DFT results

GaTi2TaO8 [P2/m, #10] by r2SCANh => enthalpy of formation -3.02 eV/atom
ZrNbAl [P4/nmm, #129] by r²SCAN => V/N 19.4 A^3/atom
Ni3Ga2Ge [P-62m, #189] by r²SCAN => theoretical density 7.63 g/cc, formation energy with respect to competing phases 191 meV/atom, energy of cohesion 4.09 eV/atom, D(EF) 0.65 per eV per atom
TiCr2In [P42/mmc], no spin by r²SCAN => theoretical density 7.35 g/cc, energy of cohesion 3.14 eV/atom, D(EF) 0.809 per eV per atom
BaMn3FeF11 [R3c, #161] by HSE06 => calculated VBM–CBM gap 2.13 eV
CoMn2O5 [P2_1, #4] by r2SCAN+U => calculated VBM–CBM gap 1.45 eV
copper aluminum disulfide [P-4m2, #115] by r²SCAN => enthalpy of formation -0.96 eV/atom
LaZrF7(001) [P2_1, #4] by r²SCAN => surface energy per unit area 0.29 J/m²